According to r2SCAN+rVV10, orthorhombic FrI3Zn in Cmc2_1 has an E_form of -1.14 eV per atom. At the r2SCAN+rVV10 level, GeNb2Se4 in P21/c shows an E_form of -0.84 eV per atom. At the r2SCAN+rVV10 level, rhombohedral Ca6NP3 in R-3 shows an E_form of -1.23 eV per atom. At the r2SCAN+rVV10 level, Li3Ce3USe8 in R-3m shows an E_form of -1.81 eV per atom.